Calculated properties

Compound, Space group, Theory, Result
MgS, Pmmn, M08-HX, calculated smallest direct gap 6.228 eV
Hf₄CB₃, "Pm3̄m, no. 221", HSE, lowest optical phonon at the zone centre (negative if imaginary) 131.5 cm⁻¹